Computed values

We ran HSE06 on interstitial O<sub>2</sub> in amorphous In-Ga-O (In:Ga = 1:2) (cavity-adjacent site, triplet η¹-O<sub>2</sub> on In when q = 0, r(In–O) = 2.48 Å, terminal O not metal-coordinated, E<sub>C</sub> − E<sub>F</sub> = 0, relative to O<sub>2</sub>(g)) (remark: a learned potential made the glass; not checked against measurements, and a related check on crystals missed; without dispersion; one site in one model) and found that its formation energy (charge 0) is 1.77 eV, its formation energy (charge -1) is 0.94 eV and its formation energy (charge -2) is 0.19 eV. When interstitial Cl in loosely packed, low-density amorphous InGaZnO<sub>4</sub> (5.53 g/cm³) (at a site where it rests at charge -1 as a chloride ion, with Cl bonded to Zn at 2.30 Å, Zn at 2.51 Å, In at 2.77 Å, Fermi level at the conduction band minimum, against ½Cl2) is calculated with DD-PBE0 (remark: a learned potential made the glass; not checked against measurements; one site in one model), the formation energy (charge -1) is -0.98 eV. When Co(Me-amd) adsorbed on Si-terminated CoSi2(111) (Me-amd: N,N'-dimethylacetamidinate) is calculated with optB88-vdW//rev-vdW-DF2 (remark: the same calculation in rev-vdW-DF2 missed its lab check), the formation energy (against Co(s), CH4(g), NH3(g) and H2(g)) is 2.34 eV. We ran r²SCAN+rVV10//rev-vdW-DF2 on H(ads) on CoSi(100) with Co/Si termination and 7.7 O(ads) per nm² already present (simulation cell of 1.17 nm² in the surface plane) (remark: the same calculation in rev-vdW-DF2 missed its lab check on clean surfaces; the surface itself rearranges; the layer rearranges into a lower form than its reference; an adsorbed state may be short-lived; the layer has a lower arrangement that the search missed; the slab's lower magnetic state isn't used) and found that its formation energy (against H2(g)) is -0.72 eV and its change in adsorption energy from the clean surface (positive if weaker) is -0.44 eV. When Ni(cyclo[C(CHCH3)CHCHCHCH]) adsorbed on Al/Ni-terminated NiAl(110) precovered with 2.1 I per nm² (simulation cell of 0.94 nm² in the surface plane) is calculated with rev-vdW-DF2 (remark: this method missed its lab check on clean surfaces), the formation energy (against Ni(s), CH4(g) and H2(g)) is 6.77 eV and the change in adsorption energy from the clean surface (positive if weaker) is -0.09 eV. We ran RPBE//rev-vdW-DF2 on CH2CHCH2 adsorbed on Mo(111) (remark: the same calculation in rev-vdW-DF2 missed its lab check) and found that its formation energy (against CH4(g) and H2(g)) is 2.69 eV. When a substitutional nitrogen impurity (N_O) in amorphous In-Ga-Zn-O of composition In:Ga:Zn = 2:1:2 (O site, original bond lengths 1.98 Å (Zn), 2.08 Å (In), 2.09 Å (In), Fermi energy at the CBM, relative to ½N<sub>2</sub> and ½O<sub>2</sub>) is calculated with r2SCAN (remark: a learned potential made the glass; not checked against measurements, and a related check on crystals missed; a single hole may be bound too weakly; one site in one model), the formation energy (charge 0) is 4.45 eV. We ran optB88-vdW//rev-vdW-DF2 on Ir(CH3C(O)CC(CH3)O)(CO)2 adsorbed on Ir(111) precovered with 5.0 O per nm² (simulation cell of 1.61 nm² in the surface plane) (remark: the same calculation in rev-vdW-DF2 missed its lab check on clean surfaces) and found that its formation energy (against Ir(s), CH4(g), H2O(g) and H2(g)) is 7.12 eV and its change in adsorption energy from the clean surface (positive if weaker) is 0.37 eV. When CN adsorbed on the Ru(0001) surface with 3.9 preadsorbed CN per nm² (simulation cell of 1.02 nm² in the surface plane) is calculated with optB88-vdW//rev-vdW-DF2 (remark: the same calculation in rev-vdW-DF2 missed its lab check on clean surfaces), the formation energy (against CH4(g), NH3(g) and H2(g)) is 2.10 eV and the change in adsorption energy from the clean surface (positive if weaker) is 0.43 eV. We ran r²SCAN+rVV10//rev-vdW-DF2 on atomic H adsorbed on N/Ti-terminated TiN(100) (remark: the same calculation in rev-vdW-DF2 missed its lab check) and found that its formation energy (against H2(g)) is 0.09 eV. We ran rev-vdW-DF2 on CCCCC adsorbed on Al-terminated RuAl(100) (remark: this method missed its lab check) and found that its formation energy (against CH4(g) and H2(g)) is 9.37 eV. We ran HSE06 on a substitutional chlorine impurity (Cl_O) in amorphous In-Ga-Zn-O of composition In:Ga:Zn = 3:2:1 (O site, original bond lengths 1.84 Å (Ga), 2.08 Å (In), 2.11 Å (In), Fermi energy at the CBM, relative to ½Cl<sub>2</sub> and ½O<sub>2</sub>) (remark: a learned potential made the glass; not checked against measurements; one site in one model; the ion has left its site, so it's more like an interstitial near a neutral vacancy) and found that its formation energy (charge -1) is 4.11 eV.